DFT results

| Compound | Space group | Theory | Result |
|---|---|---|---|
| KAuI4O12 | P1 | r2SCAN meta-GGA | C45 -1.4 GPa; C46 0.0 GPa; C56 1.3 GPa |
| Zn2Ni4Ca3 | C2/m | r2SCAN meta-GGA | CIELAB lightness L* 79; CIELAB a* 0.00; CIELAB b* 1; colour coordinate C* (CIELAB) 2 |
| CaBrCl (calcium bromide chloride) | P3m1 | r²SCAN+rVV10 shifted to the HSE06 gap | direct absorption onset at α = 1 μm⁻¹ 6.47 eV; calculated absorption onset energy minus bandgap 0.25 eV; direct absorption onset at α = 10 μm⁻¹ 6.63 eV; optical absorption coefficient for vertical transitions at a wavelength of 589 nm 0.00 per μm; limiting efficiency of a 0.5-micrometre-thick solar cell based on the direct absorption spectrum 0.0 % |
| ScYS2Br2 | Pmm2 | r²SCAN+rVV10 | heat of formation -2.2 eV per atom |
| Ti2SiN | P63/mmc | r2SCAN meta-GGA | real dielectric function ε1(633 nm) 3.9; Im(ε) at 633 nm 17 |
| CuPt2Pd5 | Immm | r2SCAN meta-GGA | minimum Pd–Cu interatomic distance 2.74 Å; minimum Pd–Pd interatomic distance 2.74 Å; minimum Pd–Pt interatomic distance 2.74 Å |
| CaBi2F8 | C2/m | r²SCAN shifted to the HSE06 gap+SOC | refractive index approximately perpendicular to (001) at a wavelength of 589 nm 1.78; refractive index at 589 nm in a direction 9° from the a axis 1.81; n (E ∥ b, λ = 589 nm) 1.83 |
| C5H3BrO2 | P21/c | r²SCAN+rVV10 | calculated Eg 2.6 eV |
| WO5P | P212121 | r²SCAN+U | avg. spin mag. moment per W (own + induced) 1 Bohr magnetons |
| ZnRh2B2 | I4/mmm | r2SCAN meta-GGA | heat of formation -0.4 eV per atom |
| Ba2Zn3Al5 | P-4m2 | r2SCAN meta-GGA | minimum Zn–Al interatomic distance 2.64 Å; minimum Zn–Zn interatomic distance 2.64 Å; minimum Al–Al interatomic distance 2.72 Å; minimum Ba–Al interatomic distance 3.44 Å |
| CaIn2S4 (calcium indium sulfide) | P4122 | r2SCAN meta-GGA | C11 105 GPa; C12 43.4 GPa; C13 58.7 GPa; C33 84.2 GPa; C44 33.2 GPa; C66 14.1 GPa |
| MoSc6As2 | P-62m | r2SCAN meta-GGA | ε2 at 0.5 eV excluding the intraband (Drude) term 46; ε2 at 0.75 eV excluding the intraband (Drude) term 35; ε2 at 1 eV excluding the intraband (Drude) term 22; ε2 at 1.25 eV excluding the intraband (Drude) term 25; ε2 at 1.5 eV excluding the intraband (Drude) term 25; ε2 at 2 eV excluding the intraband (Drude) term 21 |
| Rh3NbTa2 | P4/mmm | r2SCAN meta-GGA | modulus of the niobium nuclear quadrupole coupling e²Qq/h 11.8 MHz; highest zero-field quadrupole resonance frequency of the Nb nuclei 1.97 MHz |
| Sc2Zn16Ge | R3m | r2SCAN meta-GGA | ε2 at 3 eV excluding the intraband (Drude) term 25; ε2 at 5 eV excluding the intraband (Drude) term 5.3 |
| IrAs3O9 | P-1 | HSE06 hybrid DFT | calculated Eg 2.6 eV |
| CuPd6Mg3 | P21/m | r2SCAN meta-GGA | ωp 3.98 eV; √⟨v_F²⟩ 6.25 ×10⁵ m/s; ρ·λ 20.8 ×10⁻¹⁶ Ω m²; smallest intraband plasma frequency 3.30 eV; largest intraband plasma frequency 4.29 eV; product of resistivity and electron mean free path along the most favourable axis 18.0 ×10⁻¹⁶ Ω m² |
| CrLa2LiO6 | P-1 | r²SCAN+U | heat of formation -3.0 eV per atom |
| HgAg2SCl2 | Cmc21 | r²SCAN+rVV10 | EFG tensor eigenvalue Vzz for Cl 2.82 ×10²¹ V/m²; ηQ(Cl) 0.78; modulus of the chlorine nuclear quadrupole coupling e²Qq/h 5.58 MHz; highest zero-field quadrupole resonance frequency of the Cl nuclei 3.06 MHz |
| Al4Au5Ag | Immm | r2SCAN meta-GGA | ε2 at 3 eV excluding the intraband (Drude) term 9.4; ε2 at 5 eV excluding the intraband (Drude) term 4.6 |
| AmPaBa2O6 | R-3m | r2SCAN meta-GGA | hole eff. mass (ab plane) 12 mₑ |
| LaMgIrO6 | P312 | r2SCAN meta-GGA | average Bader charge of La 2.28 e; average Bader charge of Mg 1.76 e; average Bader charge of Ir 2.46 e; average Bader charge of O -1.08 e |
| MnTiS3O12 | R3c | r²SCAN+U | C11 77.1 GPa; C12 23.8 GPa; C13 68.9 GPa; C33 148 GPa; C44 57.9 GPa; C14 -16.5 GPa |
| RhFe6V | P4/mmm | r2SCAN meta-GGA | K0 179 GPa |